Task: estimate the DFT (r2SCAN) result for a Zn atom (bonded to 4 O at 1.88 to 2.03 Å) in InGaZnO4 in a low-density amorphous state at 4.75 g/cm³ (pristine, quenched model 6) (remark: such values missed their lab check; a learned potential made the glass; the sign means little, as η is near 1).
Answer: C_Q (e²qQ/h) of ⁶⁷Zn -17.1 MHz and quadrupole asymmetry parameter η 0.94